Task: estimate the r2SCAN+rVV10 result for the reaction Si-H* + SiH3Cl → Si-Cl* + SiH4 on Si0.5Ge0.5(100)-(2×1), with one H on each dimer atom (1.22 nm² cell) (remark: one random arrangement of the alloy).
Answer: Si-Cl distance at the transition state (a bond that the reaction forms) 2.60 Å, Si-H distance at the transition state (a bond that the reaction forms) 1.61 Å, Si-H distance at the transition state (a bond that the reaction breaks) 1.65 Å and lower bound on the transition state's imaginary frequency 208 cm-1